Calculations on a surface Cu atom (bonded to 9 Cu, and to C and Cr of the adsorbate; level with the adsorbate-free surface's top heavy atom; one of 2 alike) beside reacted Cr(CO)6 (split into C5CrO5 (on Cu) and CO (on Cu)) on adsorbate-free Cu(111) (at a coverage of 1.14/nm²) with PBEsol ΔSCF on r2SCAN+rVV10 geometries (remark: its lab check passed, but had no case like this; other products may be lower) yield a binding energy of the Cu 2p3/2 photoemission line (zero at the Fermi level, calibrated using one measured line) of 932.77 eV and a Cu 2p3/2 core-level shift with respect to the substrate line of -0.04 eV.